Crystal, Space group, Method, Remark, Effective mass of electrons [mₑ]
V4IBr7, P3m1, DFT-LDA, not the ground state, 0.97
Ca₂ZnWO₆, I4/m, HLE16, doubtful, 2.61
InSiS₃, C2/m, rVV10, -, 0.52
RbCdYF6, P312, r2SCAN meta-GGA, -, 0.65
CsPbSb, R3m, TASK, -, 0.22
Ba2H2BrCl3, Pm, N12, doubtful, 0.69
K₃NaS₄O₁₀, Pm, GGA-PBEsol, -, 2.63
Li2Ca2BrCl5, P1, HSE06 hybrid DFT, -, 0.41